| Crystal | System | Theory | Remark | Shift of the vacuum level from the unmodified surface (against the potential deep in the slab) [eV] |
|---|---|---|---|---|
| α-cristobalite SiO2(101) with 4.9 single silanols per nm², after adsorbing 4.9 HCl per nm² | 1.63 nm² cell | rev-vdW-DF2//r2SCAN+rVV10 | - | 0.98 |
| initially clean AlN(10-10) with 6.5 adsorbed HF molecules per nm² | periodic surface cell, 0.93 nm² in area | HSE06//r2SCAN+rVV10 | - | 2.42 |
| Si(111) with one H on every top Si atom after H→Br exchange of 0.9 per nm² | periodic surface cell, 1.15 nm² in area | r2SCAN+rVV10 | this method missed its lab check on level shifts | 0.20 |
| rearranged F-bearing amorphous HfO₂ surface at an adsorbed HF coverage of 3.3 nm⁻² | periodic surface cell, 1.20 nm² in area | RPBE//r2SCAN+rVV10 | a rebuilt layer, which a real surface needn't reach; one patch of a glass that a learned potential made | -0.42 |
| pristine a-InGaZnO₄ after substitution of S for 3.4 O/nm² | periodic surface cell, 1.16 nm² in area | RPBE//r2SCAN+rVV10 | one patch of a glass that a learned potential made | 0.17 |
| fluorinated α-Al₂O₃(0001) surface bearing 15.3 bridging F/nm², after 2.9 O/nm² were each substituted by 2 F | periodic surface cell, 1.37 nm² in area | RPBE//r2SCAN+rVV10 | a rebuilt layer, which a real surface needn't reach | 1.01 |
| fluorinated bixbyite In2O3(111), with 3.4 bridging F per nm², after replacing 3.4 O per nm² by 2 F each | 1.78 nm² cell | RPBE//r2SCAN+rVV10 | a rebuilt layer, which a real surface needn't reach | 0.31 |
| initially pristine wurtzite-phase ZnO (10-10) after 1 O → 2 F exchange at 4.5 O per nm² | periodic surface cell, 1.34 nm² in area | RPBE//r2SCAN+rVV10 | - | 1.25 |
| initially bare anatase TiO2(101), after replacing 0.9 O per nm² by S | periodic surface cell, 1.16 nm² in area | HSE06//r2SCAN+rVV10 | - | 0.18 |
| (0001) surface of GaN, three quarters of its topmost gallium atoms capped by OH and the remainder by H₂O, after exchanging 2.9 OH per square nanometer for bromine | periodic surface cell, 1.05 nm² in area | HSE06//r2SCAN+rVV10 | a rebuilt layer, which a real surface needn't reach; the polar slab has an unscreened field; the starting surface has a lower form | 0.45 |
| HCl-adsorbed hydroxylated β-Ga₂O₃(010) (2.9 HCl/nm² on a surface with 5.8 terminal and 5.8 bridging OH/nm²) | periodic surface cell, 1.37 nm² in area | RPBE//r2SCAN+rVV10 | - | 0.41 |
| Si0.5Ge0.5(100), with OH on each dimer's Si and H on its Ge, on alternate sides of the row, after replacing 1.6 OH per nm² by Cl | periodic surface cell, 1.23 nm² in area | HSE06//r2SCAN+rVV10 | one random arrangement of the alloy; r2SCAN+rVV10 missed its lab check on level shifts | 0.41 |